Compound & Theory & Remark & Activation energy from the adsorbed reactant [eV] \\
\hline
SiH_ads → H_ads + Si_ads on the (10$\bar{1}$5) surface of ruthenium & rev-vdW-DF2 & this method missed its lab check & 0.02 \\
bond scission of adsorbed BHF that gives BH* and F* on iridium (211) & r²SCAN+rVV10//rev-vdW-DF2 & the same calculation in rev-vdW-DF2 missed its lab check & 0.78 \\